Simulation summary

ZnIr2Sn2 [P-3m1]; HSE06 hybrid DFT; bulk modulus 163 GPa
MgCdPt2O6 [R3], on the lattice of MgZnPt2O6; r2SCAN meta-GGA; lowest optical phonon at the zone centre (negative if imaginary) 114.4 cm⁻¹; mean electronic relative permittivity 8.821; long-wavelength refractive index (mean over directions) 2.970
In2Al2P3Bi [Amm2]; HSE06 hybrid DFT; theoretical smallest direct gap 0.696 eV
CuPtAl2 [Cmmm]; HSE06 hybrid DFT; formation energy -0.71 eV/atom
CsCdCl2Br [P4/mmm]; DFT (PBEsol) (remark: doubtful); static dielectric constant 14.5
GeSn3S7Se [P3m1], cell parameters taken from HfSn3S7Se; HSE06 hybrid DFT; theoretical band gap 0.93 eV
Mn2FeSi [F-43m]; DFT (PBEsol) (remark: not the ground state; doubtful); volume 10.6 Å³/atom
CsNaPdH2 [R3m]; HSE06 hybrid DFT; theoretical smallest direct gap 2.528 eV